Simulation summary

B3LYP-D4/C-PCM with no outer waters predicts that [BiF4(H2O)]- (solvent: water) (distorted SPY-5, singlet) has a shortest bonded Bi–F distance of 2.120 Å, a longest Bi–F bond of 2.239 Å and a Bi–OH2 bond length of 2.684 Å.